Calculated properties

FePtNi2 [Cmmm] by LDA -> electronic DOS in a window of about ±0.2 eV centered on the Fermi energy 1.054 states/eV per atom, Fermi-surface average of v_F 2.761 10⁵ m/s, spin polarisation of the electronic states near the Fermi level -59.87 %, largest on-site spin moment 2.838 μ_B
monoclinic Co₅PdNi [Cm, monoclinic], (001) plane strained biaxially by +2% by PBE -> electronic DOS in a window of about ±0.2 eV centered on the Fermi energy 1.171 states/eV per atom, spin polarisation of the electronic states near the Fermi level -74.00 %, largest on-site spin moment 1.794 μ_B, total energy per atom referenced to zero strain 7.261 meV per atom, mean in-plane normal stress in the tension-positive convention 4.710 GPa
tetragonal SrPdZnGe₂ [I4̄m2, tetragonal], under uniaxial strain of -1.5% in the [100] direction by PBE (remark: doubtful) -> electronic DOS in a window of about ±0.2 eV centered on the Fermi energy 0.347 states/eV per atom, total energy per atom referenced to zero strain 1.488 meV per atom
trigonal ordered Si₀.₅Ge₀.₂₅Sn₀.₂₅ [P3m1, trigonal], (101̄0) plane strained biaxially by +1.2% by SCAN -> electronic DOS in a window of about ±0.2 eV centered on the Fermi energy 0.018 states/eV per atom
WMoTe4, sheet by r²SCAN -> electronic DOS in a window of about ±0.2 eV centered on the Fermi energy 0.139 states/eV per atom
hcp Os, under uniaxial strain of -2% in the [112̄0] direction by LDA -> electronic DOS in a window of about ±0.2 eV centered on the Fermi energy 0.566 states/eV per atom, Fermi-surface average of v_F 8.161 10⁵ m/s, total energy per atom referenced to zero strain 12.92 meV per atom, uniaxial stress (+ tensile, − compressive) -15.23 GPa
orthorhombic CoFeB [Ima2, orthorhombic], (001) plane strained biaxially by -0.8% by PBEsol -> electronic DOS in a window of about ±0.2 eV centered on the Fermi energy 0.745 states/eV per atom, spin polarisation of the electronic states near the Fermi level -24.21 %, largest on-site spin moment 1.915 μ_B, total energy per atom referenced to zero strain 1.643 meV per atom, mean in-plane normal stress in the tension-positive convention -3.737 GPa
Nb2CN [R-3m], +0.5% biaxial strain in the (10-10) plane by PBE -> electronic DOS in a window of about ±0.2 eV centered on the Fermi energy 0.314 states/eV per atom, Fermi-surface average of v_F 7.357 10⁵ m/s
YPt2Si2 [P4/nmm] by SCAN -> electronic DOS in a window of about ±0.2 eV centered on the Fermi energy 0.460 states/eV per atom
ordered ZrSnTe₁.₅Se₂.₅, 2D form by PBE -> electronic DOS in a window of about ±0.2 eV centered on the Fermi energy 0.203 states/eV per atom
InBSb2 [P-4m2], -1% biaxial strain in the (001) plane by PBEsol -> electronic DOS in a window of about ±0.2 eV centered on the Fermi energy 0.158 states/eV per atom
tetragonal Sr₂TiNbO₆ [P4/mmm, tetragonal], (110) plane strained biaxially by -0.8% by PBE -> electronic DOS in a window of about ±0.2 eV centered on the Fermi energy 0.207 states/eV per atom
TiVP₂S₆, 2D form, +0.8% equibiaxial in-plane strain by PBE (remark: doubtful) -> electronic DOS in a window of about ±0.2 eV centered on the Fermi energy 0.277 states/eV per atom, spin polarisation of the electronic states near the Fermi level -99.73 %, largest on-site spin moment 1.799 μ_B
rock-salt TiN [Fm3̄m, cubic] by LAK -> electronic DOS in a window of about ±0.2 eV centered on the Fermi energy 0.427 states/eV per atom, Fermi-surface average of v_F 7.058 10⁵ m/s
Pb2ZrNbO6 [P4/mmm] by PBEsol -> electronic DOS in a window of about ±0.2 eV centered on the Fermi energy 0.357 states/eV per atom
trigonal ordered Si₀.₅Sn₀.₅ [P3̄m1, trigonal] by MS2 (remark: doubtful) -> electronic DOS in a window of about ±0.2 eV centered on the Fermi energy 0.215 states/eV per atom
hexagonal Hf₄ZnPbC₂ [P6̄m2, hexagonal] by revPBE -> electronic DOS in a window of about ±0.2 eV centered on the Fermi energy 0.388 states/eV per atom
L12 YIn₃ by SCAN (remark: doubtful) -> electronic DOS in a window of about ±0.2 eV centered on the Fermi energy 0.440 states/eV per atom, Fermi-surface average of v_F 6.962 10⁵ m/s
PdPtNi6 [P4/mmm], +2.25% shear strain between [001] and [110] by PBEsol -> electronic DOS in a window of about ±0.2 eV centered on the Fermi energy 1.577 states/eV per atom, spin polarisation of the electronic states near the Fermi level -68.56 %, largest on-site spin moment 0.771 μ_B, total energy per atom referenced to zero strain 2.557 meV per atom, shear stress 3.133 GPa
NbMoN2 [P-6m2] by PBEsol -> electronic DOS in a window of about ±0.2 eV centered on the Fermi energy 0.456 states/eV per atom, Fermi-surface average of v_F 4.785 10⁵ m/s
trigonal HfCrSb₂ [P3̄m1, trigonal] by PBEsol (remark: not the ground state) -> electronic DOS in a window of about ±0.2 eV centered on the Fermi energy 0.629 states/eV per atom, Fermi-surface average of v_F 3.444 10⁵ m/s, spin polarisation of the electronic states near the Fermi level 26.52 %, largest on-site spin moment 2.731 μ_B
trigonal ordered Sn₁.₅Si₁.₅C [P3m1, trigonal], fixed Ge₃Si₃C₂ cell by MS2 -> electronic DOS in a window of about ±0.2 eV centered on the Fermi energy 0.399 states/eV per atom
orthorhombic CaAgO₂ [Cmme, orthorhombic] by PBE -> electronic DOS in a window of about ±0.2 eV centered on the Fermi energy 0.192 states/eV per atom
Mn2P [P-62m], no spin by WC -> electronic DOS in a window of about ±0.2 eV centered on the Fermi energy 1.144 states/eV per atom